First-principles data

transition-state theory on rev-vdW-DF2//r²SCAN+rVV10 predicts that the etch step (*Si)2(*SiH)CF + HF(g) → (*Si)2CHF + *SiHF (HF breaking the C-Si dimer bond; C in place of the reacting Si atom) on H-Si(100) surface (2×1, 1 H on each dimer atom) (supercell cross-section 1.18 nm²) (remark: r2SCAN+rVV10 missed its lab check on barriers) has a log10 of the rate constant of crossing the barrier in s⁻¹ (from the adsorbed state, 25 °C) of -13.6, a log10 of the rate constant of crossing the barrier in s⁻¹ (from the adsorbed state, 250 °C) of -2.2 and a log10 of the rate constant of crossing the barrier in s⁻¹ (from the adsorbed state, 600 °C) of 3.8. transition-state theory on r²SCAN+rVV10 gives the reaction NH* → N* + H* (decomposition of an adsorbed fragment; the group's H moves to a surface Ge atom that is two bonds from its site) bridging the two atoms of one dimer (Si and Si) on Si0.5Ge0.5(001)-(2×1) at the Si in-plane lattice parameter (ε = −2.0%), otherwise clean (periodic surface cell, 2.36 nm²) (remark: this method missed its lab check on barriers; one random arrangement of the alloy) a log10 of the rate constant of crossing the barrier in s⁻¹ (400 °C) of -0.9, a log10 of the rate constant of crossing the barrier in s⁻¹ (600 °C) of 2.3, a log10 of the rate constant of crossing the barrier in s⁻¹ (800 °C) of 4.3 and a log10 of the rate constant of crossing the barrier in s⁻¹ (1000 °C) of 5.7. transition-state theory on RPBE//r²SCAN+rVV10 gives the reaction O-H* + O-VO(OiPr)2* → (O)2VO(OiPr)* + iPrOH (later ligand exchange; following O-H* + VO(OiPr)3 → O-VO(OiPr)2* + iPrOH; the grafted V is bonded to one O of the surface) on amorphous SiO2 with a surface OH concentration of 4.1 per nm² (periodic surface cell, 1.45 nm²) (remark: r2SCAN+rVV10 missed its lab check on barriers; one patch of a glass that a learned potential made) a log10 of the rate constant of crossing the barrier in s⁻¹ (100 °C) of 1.4, a log10 of the rate constant of crossing the barrier in s⁻¹ (200 °C) of 3.7, a log10 of the rate constant of crossing the barrier in s⁻¹ (300 °C) of 5.1 and a log10 of the rate constant of crossing the barrier in s⁻¹ (400 °C) of 6.1. transition-state theory on RPBE//r²SCAN+rVV10 predicts that the reaction Et* + H* → C2H6 (ligand's removal by adsorbed hydrogen; following C2H6 → Et* + H*) on adsorbate-free W(110) (periodic surface cell, 1.13 nm²) (remark: not checked against measurements) has a log10 of the rate constant of crossing the barrier in s⁻¹ (100 °C) of -2.2, a log10 of the rate constant of crossing the barrier in s⁻¹ (200 °C) of 1.4, a log10 of the rate constant of crossing the barrier in s⁻¹ (300 °C) of 3.7 and a log10 of the rate constant of crossing the barrier in s⁻¹ (400 °C) of 5.4.